First-principles data

Formula  Symmetry  Functional  Result
AsCd<sub>2</sub>Cl  I-42d, no. 122  r²SCAN-L  volume per atom 29.7 Å^3/atom
As<sub>3</sub>Cd<sub>2</sub>KMg<sub>2</sub>  R-3m, no. 166  HSE06  computed band gap E<sub>g</sub> 0.83 eV